{"formula": "bare NiAl(110)", "case": "Cl atom (bonded to Al of the surface; one of 2 alike) of reacted SnCl4 (split into Cl3Sn (on Al and Ni) and Cl (on Al and Ni)), coverage 1.08 per nm²", "xc": "PBEsol ΔSCF on r2SCAN+rVV10 geometries", "remark": "not checked against measurements; other products may be lower", "Cl 2p3/2 binding energy plus the adsorbate-free surface's work function minus the 2p3/2 binding energy of Cl bonded to Sn in gaseous SnCl₄ [eV]": -3.26}
{"formula": "interstitial oxygen near the interface between amorphous HfO₂ and the underlying amorphous In₃GaZn₂O₈", "case": "interface 1, depth 5.9 Å into a-HfO₂, CN(Hf) = 2 and CN(O) = 1 for charge +2, CN(Hf) = 3 for charge -2", "xc": "HSE06", "remark": "one site in one model; the glass itself may hold the carrier; includes a wider rearrangement of the stack; the defect moves or rebonds away from this site; not converged with the cell's size; this method missed its lab check; includes rebonding", "configuration coordinate displacement ΔQ for the +2/0 transition [amu^½ Å]": 18.8}